FeP (iron monophosphide) (space group C2/m, No. 12) | DFT-r2SCAN | elastic Debye temperature: 576.1 K
In$_{4}$GaAs$_{4}$Sb (space group Imm2, No. 44) | DFT-PBEsol | elastic Debye temperature: 234.6 K
ScTiVIr$_{2}$ (space group I$\bar{4}$m2, No. 119) | DFT-PBEsol (remark: doubtful: it relaxed to a cell whose proportions differ from the given one's by over 8%) | elastic Debye temperature: 266.0 K
Sc$_{2}$ZrCoCu$_{2}$Al$_{3}$ (space group Amm2, No. 38) | DFT-PBEsol | elastic Debye temperature: 379.5 K
SnSi$_{8}$C (space group Cm, No. 8) | DFT-PBEsol | elastic Debye temperature: 527.0 K
Pd$_{5}$Sn (space group Cmmm, No. 65) | DFT-PBEsol | elastic Debye temperature: 287.2 K
Ta$_{2}$MoGa (space group P4/mmm, No. 123) | DFT-PBEsol | elastic Debye temperature: 338.4 K
Ba$_{4}$PBiO (space group I4mm, No. 107) | DFT-PBEsol | elastic Debye temperature: 180.8 K